amorphous SiO2 with 4.1 OH per nm², reaction CH3O3S* + H* → MeSO3H at a full inhibitor layer of methanesulfonic acid (bound by MeSO3H + OH* → CH3SO3* + H2O; 3.4 per nm²), 1.45 nm² cell by r2SCAN+rVV10 (remark: one patch of a glass that a learned potential made; the slab has a lower form) => H-O distance at the transition state (a bond that the reaction forms) 1.12 Å, O-Si distance at the transition state (a bond that the reaction forms) 1.94 Å, O-H distance at the transition state (a bond that the reaction breaks) 1.32 Å, O-Si distance at the transition state (a bond that the reaction breaks) 1.74 Å, lower bound on the transition state's imaginary frequency 228 cm-1, zero-point correction to the activation barrier -0.09 eV
a-Al2O3 slab with 7.2 surface OH per nm², reaction C4H12NOSi* + H* → C4H13NOSi at a full inhibitor layer of bis(dimethylamino)dimethylsilane (bound by SiMe2(NMe2)2 + H* → SiC4H12N* + C2H7N; 1.8 per nm²), simulation cell cross-section 1.11 nm² by r2SCAN+rVV10 (remark: one patch of a glass that a learned potential made; the slab has a lower form) => H-O distance at the transition state (a bond that the reaction forms) 1.15 Å, O-H distance at the transition state (a bond that the reaction breaks) 1.28 Å, O-Al distance at the transition state (a bond that the reaction breaks) 1.99 Å, lower bound on the transition state's imaginary frequency 668 cm-1, zero-point correction to the activation barrier -0.12 eV